compound; space group; case; theory; remark; ⁹¹Zr Fermi contact term A_iso [MHz]
monoclinic ZrO2; P21/c; Cl on O's site next to a vacancy of O, charge +2, spin 1/2, on the O site with 3 Zr at a mean 2.09 Å and the O site with 3 Zr at a mean 2.09 Å, about C1 symmetry, nucleus: Zr with 6 O at 2.05 to 2.27 Å, with the most spin; hybrid DFT (HSE06); "hardly checked against measurements for such a metal; much of the isotropic part may be the PAW potential's error; the isotropic part is numerically unsure by about 3 MHz; the orbital term is left out, and may be large; the isotropic part lacks core polarization"; -30.0
ordered Hf0.5Zr0.5O2; No. 7; Y_Hf–V_O pair, polar orthorhombic phase, Hf and Zr in alternate (001) planes, charge 0, spin 1/2, on the O site with 2 Hf and 1 Zr at a mean 2.11 Å, about C1 symmetry, nucleus: Zr with 7 O at 2.04 to 2.28 Å, 3.54 Å from the atom with the most spin; DD-PBE0 on HSE06 geometries; "the isotropic part is numerically unsure by about 3 MHz; the isotropic part lacks core polarization"; -12.6